Computed values

Crystal & Symmetry & Theory & Remark & Energy of mixing from AgAuCl4 and AgAuBr4 in the C2/c structure [meV/atom] \\
\hline
AgAuBr3Cl & Cc & PBEsol+D3 & doubtful: it includes the strain energy of another functional's geometry & 6.024 \\